DFT results

At the HSE06 level, Ta substituting for Ti in TiRh4Zn2Al (P4/mmm) (1 in 4) shows a density of electronic states g(E) within roughly 0.4 eV on either side of the Fermi level of 0.165 states/eV per atom.
According to AM05, Ag3Al (P-6m2) has a theoretical VBM–CBM gap of 0.0 eV.
At the HISS level, the (10-10) surface of GdPdTl (P-62m) (6.7 Å film) shows a work function φ of 3.5 eV.
At the PET-OMat-S (machine-learned potential) level, CsGaH4 (Pnma) shows a volume per atom of 20 Å³ per atom.
According to GGA-PBEsol, Al3Mn2Si2 (Cm) has a lattice parameter a of 8.232 angstrom, a unit cell dimension b of 2.982 angstrom, a length of lattice vector c of 8.236 angstrom, a ρ of 4.488 g/cm^3, a mean nearest-neighbour distance of 2.436 angstrom and an interaxial angle β in the conventional cell of 115.3 °.
At the HSE06 level, GaTi3 (Pm-3m) (remark: doubtful: it includes the strain energy of another functional's geometry) shows a formation energy of -0.3 eV/atom.
At the AM05 level, C4Sc2Zr3 (C2/m) shows a density of electronic states g(E) within roughly 0.4 eV on either side of the Fermi level of 0.401 states/eV per atom.
At the AM05 level, a neutral S vacancy in InPbRh3S2 (R-3m) (28-atom supercell) shows a density of electronic states g(E) within roughly 0.4 eV on either side of the Fermi level of 0.430 states/eV per atom.
According to optB86b-vdW, Al4CoIr2 (R-3m) has a theoretical VBM–CBM gap of 0.0 eV.
At the AM05 level, Pb substituting for Cu in stannite Cu2HgSiTe4 (I-42m) (1 in 10) (remark: doubtful: it includes the strain energy of another functional's geometry) shows a substitution energy of 1.1 eV.
At the r²SCAN-L level, a neutral Co interstitial in CoNiCuAl2 (P3m1) (30-atom cell) shows a density of electronic states g(E) within roughly 0.4 eV on either side of the Fermi level of 0.624 states/eV per atom.
At the HSE06 level, a Cu-for-Ag substitution in AgAuLa6 (C2/m) (1 in every 4 substituted) shows a density of electronic states g(E) within roughly 0.4 eV on either side of the Fermi level of 1.074 states/eV per atom.